Simulation summary

We ran r2SCAN on r2SCAN+rVV10 geometries on an m-HfO2 (111) slab in vacuum (P21/c, 6 cation layers) (bare slab, 2 Al_Hf + 1 V_O per 49 Å² cell, Al in the 2nd cation layer) (remark: not checked against measurements) and found that its Al solution energy referenced to α-Al2O3 and m-HfO2 is 1.065 eV per Al and its doping-induced shift of the dopant-side vacuum level relative to the far-side vacuum level is -0.18 eV.